crystal	case	functional	remark	result
amorphous indium zinc oxide with an atomic In:Zn ratio of 1:2	Zn atom (bonded to 4 O at 1.92 to 2.05 Å) (the lower in coupling of 2 such), pristine, quenched model 5	LAK on r2SCAN geometries	such values missed their lab check; a learned potential made the glass	nuclear quadrupole coupling constant C_Q of ⁶⁷Zn -24.2 MHz
parallel bilayer of MgCl2 on HfS2 with its upper layer shifted 5/6 of the cell's long diagonal from AbC CaB stacking	upper-case anion and lower-case cation sites, lettered from below, strained to a common lattice, AbC AbC located at 1/3	r2SCAN+rVV10	not checked against measurements	relative stacking energy (AbC AbC taken as zero) 36.17 meV per unit cell; vertical separation between the closest atomic planes of neighboring layers 3.447 angstrom; ΔV (top vacuum − bottom vacuum) 77.0 mV